When NbTe5 (space group Cmcm) is calculated with r2SCAN+DMFT at 600 K with a fixed double counting, paramagnetic, the paramagnet's gap by DMFT is 0.0 eV, the mass enhancement by DMFT is 1.15, the electronic heat capacity coefficient γ by DMFT, per formula unit is 5.9 mJ/(mol K²), the largest instantaneous local moment along one axis by DMFT is 1.74 μB and the paramagnet's largest lasting local moment along one axis by DMFT is 0.23 μB.